Computed values

Compound; Space group; System; Functional; Energy relative to the unstrained cell [meV/atom]; Mean in-plane stress, positive in tension [GPa]
ZrTiI8; C2; -1.5% biaxial strain in the (100) plane, other dimensions held; PBE+D3(BJ); 2.260; -0.636